Simulation summary

* clean, 2×1-reconstructed (001) face of silicon, band of the symmetric N-H stretch of NH2 bonded to Si (one mode per cell) at the reacting site after the step NH3(g) → NH2* + H* (at the two atoms of one dimer (bare Si and bare Si)), 2.4 nm² per periodic cell: r²SCAN+rVV10 (remark: the product may have lower forms) mean length of the stretching bonds 1.010 Å, Cartesian force constant between the bond's two atoms (along the bond) 42.5 eV/Å²
* OH-terminated amorphous SiO2 (4.1 OH nm⁻²), band of the C-C stretch of CH3 bonded to C (mixed with the N-C stretch of CH3 bonded to N; one mode per cell) at the reacting site before the step O-H* + O-Hf(NEtMe)3* → (O)2Hf(NEtMe)2* + HNEtMe (earlier: Hf(NEtMe)4 binds at O-H and loses NEtMe as HNEtMe), 1.5 nm² per periodic cell: rev-vdW-DF2 (remark: one small patch, and a learned potential made the glass) mean length of the stretching bonds 1.521 Å